{"compound": "Ge on Hf's site in a stack of monoclinic HfO2(010) between Mo(110) electrodes with 5.6 more O per nm²", "system": "2.8 Å from the electrode's outer plane at interface 1, at a site bonded to 7 O, 9.4×10¹³ per cm²", "method": "r2SCAN meta-GGA", "remark": "one site in one model; includes another atom's leaving its site; not checked against measurements", "energy of formation with respect to germanium and hexagonal close-packed hafnium, evaluated at the electrode Fermi level [eV]": 5.85}